DFT results

r²SCAN+rVV10 gives C17H19IN2O [P-1] a mean Bader basin volume (C) of 9.8 Å³, a mean Bader basin volume (H) of 6.4 Å³, a mean Bader basin volume (O) of 18.2 Å³, a mean Bader basin volume (N) of 11.2 Å³ and a mean Bader basin volume (I) of 46.1 Å³.

r2SCAN gives SrLaIn2 [P4/mmm, no. 123] a mean Bader basin volume (Sr) of 21.1 Å³, a mean Bader basin volume (La) of 27.2 Å³ and a mean Bader basin volume (In) of 40.0 Å³.

r2SCAN gives TaMnB [P-62m, no. 189] a mean Bader basin volume (Ta) of 12.0 Å³, a mean Bader basin volume (Mn) of 10.7 Å³ and a mean Bader basin volume (B) of 10.2 Å³.

r²SCAN+rVV10 predicts that Li3BiO(OH)4·2H2O [P-1, no. 2] has a mean Bader basin volume (Li) of 3.1 Å³, a mean Bader basin volume (Bi) of 21.2 Å³, a mean Bader basin volume (O) of 15.4 Å³ and a mean Bader basin volume (H) of 1.8 Å³.

r2SCAN gives La2ScPt4Ga3 [P-4m2, no. 115] a mean Bader basin volume (La) of 21.5 Å³, a mean Bader basin volume (Sc) of 11.2 Å³, a mean Bader basin volume (Pt) of 25.2 Å³ and a mean Bader basin volume (Ga) of 15.2 Å³.

r2SCAN gives K3Na2LiPoO6 [Cc, no. 9] a mean Bader basin volume (K) of 19.6 Å³, a mean Bader basin volume (Na) of 8.5 Å³, a mean Bader basin volume (Li) of 3.0 Å³, a mean Bader basin volume (Po) of 12.1 Å³ and a mean Bader basin volume (O) of 17.4 Å³.

r2SCAN predicts that Ca3Sn2O7 [Cmc2_1, no. 36] has a mean Bader basin volume (Ca) of 12.0 Å³, a mean Bader basin volume (Sn) of 9.8 Å³ and a mean Bader basin volume (O) of 14.4 Å³.

r2SCAN predicts that Y3Cu2 [P4/mbm, no. 127] has a mean Bader basin volume (Y) of 20.8 Å³ and a mean Bader basin volume (Cu) of 27.8 Å³.

r2SCAN gives BaSr2Ge3O9 [P-1, no. 2] a mean Bader basin volume (Ba) of 25.5 Å³, a mean Bader basin volume (Sr) of 16.9 Å³, a mean Bader basin volume (Ge) of 8.1 Å³ and a mean Bader basin volume (O) of 16.5 Å³.

r²SCAN+rVV10 predicts that CsPdNpTe3 [P2_1/m, no. 11] has a mean Bader basin volume (Cs) of 38.8 Å³, a mean Bader basin volume (Pd) of 21.4 Å³, a mean Bader basin volume (Np) of 22.5 Å³ and a mean Bader basin volume (Te) of 42.7 Å³.

r2SCAN gives Nb5ZnB2 [I4/mcm, no. 140] a mean Bader basin volume (Nb) of 15.2 Å³, a mean Bader basin volume (Zn) of 16.7 Å³ and a mean Bader basin volume (B) of 11.3 Å³.

r2SCAN gives La3Ir2PtZn3 [P-62m, no. 189] a mean Bader basin volume (La) of 20.8 Å³, a mean Bader basin volume (Ir) of 26.7 Å³, a mean Bader basin volume (Pt) of 25.3 Å³ and a mean Bader basin volume (Zn) of 16.2 Å³.

r2SCAN predicts that CoNiRh14 [Amm2, no. 38] has a mean Bader basin volume (Co) of 10.3 Å³, a mean Bader basin volume (Ni) of 10.7 Å³ and a mean Bader basin volume (Rh) of 13.9 Å³.

r2SCAN gives Ba2Sr(PO4)2 [R-3m, no. 166] a mean Bader basin volume (Ba) of 21.7 Å³, a mean Bader basin volume (Sr) of 17.2 Å³, a mean Bader basin volume (P) of 2.8 Å³ and a mean Bader basin volume (O) of 14.8 Å³.

r2SCAN predicts that Ca2Mg15In2 [R-3m, no. 166] has a mean Bader basin volume (Ca) of 18.2 Å³, a mean Bader basin volume (Mg) of 15.1 Å³ and a mean Bader basin volume (In) of 42.7 Å³.

r2SCAN predicts that Ba6Ag2AuO [P21/c] has a mean Bader basin volume (Ba) of 35.3 Å³, a mean Bader basin volume (Ag) of 51.1 Å³, a mean Bader basin volume (Au) of 43.2 Å³ and a mean Bader basin volume (O) of 18.6 Å³.

r2SCAN gives NaMgScF6 [P-31c, no. 163] a mean Bader basin volume (Na) of 8.5 Å³, a mean Bader basin volume (Mg) of 4.5 Å³, a mean Bader basin volume (Sc) of 8.2 Å³ and a mean Bader basin volume (F) of 16.0 Å³.

r²SCAN+U predicts that Li2NpSnCl8 [P-1, no. 2] has a mean Bader basin volume (Li) of 3.8 Å³, a mean Bader basin volume (Np) of 18.5 Å³, a mean Bader basin volume (Sn) of 23.1 Å³ and a mean Bader basin volume (Cl) of 35.4 Å³.

r2SCAN gives Zr3Cu [Cmcm, no. 63] a mean Bader basin volume (Zr) of 20.3 Å³ and a mean Bader basin volume (Cu) of 20.8 Å³.

r2SCAN gives SrCuAlGe2 [I-4m2, no. 119] a mean Bader basin volume (Sr) of 18.4 Å³, a mean Bader basin volume (Cu) of 16.3 Å³, a mean Bader basin volume (Al) of 9.2 Å³ and a mean Bader basin volume (Ge) of 27.1 Å³.

r2SCAN predicts that Pd4CuGaP [P4/mmm, no. 123] has a mean Bader basin volume (Pd) of 16.0 Å³, a mean Bader basin volume (Cu) of 11.5 Å³, a mean Bader basin volume (Ga) of 12.1 Å³ and a mean Bader basin volume (P) of 12.8 Å³.

r2SCAN predicts that β-Ag2Te [P21/c] has a mean Bader basin volume (Ag) of 19.5 Å³ and a mean Bader basin volume (Te) of 30.2 Å³.

r2SCAN gives Nb7Mo5 [Cmmm, no. 65] a mean Bader basin volume (Nb) of 16.3 Å³ and a mean Bader basin volume (Mo) of 17.7 Å³.

r2SCAN predicts that LaScNi2Si2 [P-3m1] has a mean Bader basin volume (La) of 22.6 Å³, a mean Bader basin volume (Sc) of 9.8 Å³, a mean Bader basin volume (Ni) of 16.3 Å³ and a mean Bader basin volume (Si) of 20.1 Å³.

r2SCAN gives YAl8 [I4/mmm, no. 139] a mean Bader basin volume (Y) of 15.9 Å³ and a mean Bader basin volume (Al) of 18.0 Å³.

r²SCAN+rVV10 predicts that Ag4Br5F2 [C2/m] has a mean Bader basin volume (Ag) of 18.0 Å³, a mean Bader basin volume (Br) of 30.9 Å³ and a mean Bader basin volume (F) of 13.7 Å³.

r²SCAN+rVV10 predicts that C17H11BCl2F2N2O2 [P-1, no. 2] has a mean Bader basin volume (F) of 16.1 Å³.

r2SCAN gives CuAlTeSe [I2_12_12_1, no. 24] a mean Bader basin volume (Cu) of 16.2 Å³, a mean Bader basin volume (Al) of 7.5 Å³, a mean Bader basin volume (Te) of 40.4 Å³ and a mean Bader basin volume (Se) of 33.7 Å³.

r2SCAN gives SrFe2Sn2 [Pmmn, no. 59] a mean Bader basin volume (Sr) of 19.7 Å³, a mean Bader basin volume (Fe) of 17.1 Å³ and a mean Bader basin volume (Sn) of 30.7 Å³.

r2SCAN predicts that Co2Ni8Ge [C2/m, no. 12] has a mean Bader basin volume (Co) of 10.4 Å³, a mean Bader basin volume (Ni) of 10.7 Å³ and a mean Bader basin volume (Ge) of 12.4 Å³.

r2SCAN gives PdGe [P6_3/mmc, no. 194] a mean Bader basin volume (Pd) of 17.7 Å³ and a mean Bader basin volume (Ge) of 16.0 Å³.

r2SCAN gives ZrCrB4 [Pbam] a mean Bader basin volume (Zr) of 11.7 Å³, a mean Bader basin volume (Cr) of 8.8 Å³ and a mean Bader basin volume (B) of 8.4 Å³.